When TaSmRa2O6 (Fm-3m, no. 225) is calculated with r2SCAN meta-GGA (remark: without LO-TO splitting), the ω_max(Γ) is 803 cm⁻¹. When rock-salt ZrN (Fm-3m) is calculated with r2SCAN meta-GGA, the r2SCAN logarithmically averaged phonon energy ħω_log is 29.4 meV, the clean-limit London penetration depth (r2SCAN) is 30 nm, the intrinsic coherence length ξ0 from r²SCAN is 56 nm, the spread of SC gap Δ(k) over the FS, r2SCAN is 46 % and the r2SCAN-calculated λ × mean-squared phonon energy is 1221 meV². When RhMgCaH6 (F-43m, no. 216) is calculated with linear response in r²SCAN, the dimensionless e-ph coupling constant is 1.35. We ran r²SCAN+rVV10 on LiKBr2 (Fd-3m, no. 227) and found that its density ρ is 3.15 g/cm3, its energy relative to the most stable decomposition products is 50 meV per atom and its atomization energy per atom is 3.18 eV/atom. When Be2LiF5 (P2_1, no. 4) is calculated with r²SCAN+rVV10, the static dielectric constant ε0 is 4. We ran an independent-particle absorption spectrum (r²SCAN, shifted to HSE06's gap) on Ag3VO4 (R3c) (gap: HSE06, wavelength: 589, thickness: 500) and found that its calculated offset of the absorption edge above Eg is 0.41 eV, its polarization anisotropy of the absorption onset is 0.15 eV, its α at λ = 589 nm is 0.00 per μm, its maximum theoretical power conversion efficiency (PCE) of a solar absorber layer 500 nm thick is 7.8 %, its index of refraction n for 589 nm light is 2.47 and its birefringence at a wavelength of 589 nm is 0.027. When Y2Ti3MoO12 (P21/c) is calculated with HSE06 hybrid DFT, the calculated bandgap is 3.7 eV. When In2Hg3Te5Br2 (Imm2, no. 44) is calculated with r²SCAN+rVV10, the enthalpy of formation is -0.4 eV/atom. When BaTeS3 (R3c, no. 161) is calculated with r2SCAN meta-GGA, the mean atomic volume is 31 Å³ per atom. When Li2CaSc3Al4 (P4/mmm) is calculated with r2SCAN meta-GGA, the density ρ is 2.40 g/cm3, the atomization energy per atom is 3.42 eV/atom and the DOS(EF) is 0.496 per eV per atom. When Ga2AlN3 (Pmn21) is calculated with HSE06 hybrid DFT, the net magnetic moment μ is 0.0 Bohr magnetons per atom. When ZrCu2TeI4 (I4/m, no. 87) is calculated with HSE06 hybrid DFT, the calculated bandgap is 1.1 eV.